single Co adatom on bare rutile TiO2(110)
functional: r2SCAN+rVV10
remark: may depend on the cell and k-mesh; depends on the slab's thickness
distance to the nearest O atom (at the easiest hop's saddle): 1.87 Å
height above the clean surface's outermost atom (at the easiest hop's saddle): 0.57 Å
Bader charge (at the easiest hop's saddle): 0.87 e
magnitude of its Hirshfeld spin moment (at the easiest hop's saddle): 1.99 μB